Computed values

When electrons in SbAsO4 (space group P21/m, #11) is calculated with r2SCAN with spin–orbit coupling, the (S²σ/τ)_max at T = 300 K is 17 ×10¹⁰ W/(m K² s), the (S²σ/τ)_max at T = 600 K is 47 ×10¹⁰ W/(m K² s) and the (S²σ/τ)_max at T = 900 K is 71 ×10¹⁰ W/(m K² s).

When SbBrO2F6 (space group P2/c, #13) is calculated with r2SCAN+rVV10, the root-mean-square displacement of Sb along one axis at 0 K is 0.040 Å, the root-mean-square displacement of Br along one axis at 0 K is 0.048 Å, the root-mean-square displacement of O along one axis at 0 K is 0.081 Å and the root-mean-square displacement of F along one axis at 0 K is 0.074 Å.

We ran DFT (r2SCAN) on kesterite copper magnesium tin selenide and found that its u_rms,∥c(Se, 298 K) is 0.109 Å and its root-mean-square displacement of selenium perpendicular to the c axis at 298 K is 0.107 Å.

When Ag3O (silver oxide) (space group P-31m, #162) is calculated with DFT (r2SCAN), the linear thermal expansion coefficient α_a at 300 K is 22.0 ppm/K, the α_b (300 K) is 22.0 ppm/K and the c-axis CTE at 300 K is 3.6 ppm/K.

When RbIn3Cr2O8(OH)6 (space group R-3m, #166) is calculated with DFT (r2SCAN), the highest lattice vibrational frequency is 3641 cm^-1, the ω_LO,max at Γ is 3638 cm^-1, the ⟨ω_ph⟩ is 667 cm^-1, the equivalent Debye temperature for the first phonon frequency moment is 1279 K, the largest phonon DOS gap is 2561 cm^-1 and the zero-point energy (ZPE) is 124.0 meV per atom.

We ran r2SCAN+rVV10 on HgZn2Te3 (mercury zinc telluride) (space group Cc, #9) and found that its formation energy per atom is -0.41 eV atom⁻¹.

We ran DFT (r2SCAN) on Ba3Al2F12 (barium aluminum fluoride) (space group Pnnm, #58) and found that its average on-site harmonic force constant for barium is 97 N/m, its average on-site harmonic force constant for aluminum is 412 N/m and its average on-site harmonic force constant for fluorine is 126 N/m.

When holes in Li2Ta4O11 (lithium tantalum oxide) (space group R-3c, #167) is calculated with r2SCAN with spin–orbit coupling, the S (600 K, doping 1e+18 cm⁻³) is 746 μV/K, the S (600 K, doping 1e+19 cm⁻³) is 549 μV/K, the S (600 K, doping 1e+20 cm⁻³) is 354 μV/K and the S (600 K, doping 1e+21 cm⁻³) is 184 μV/K.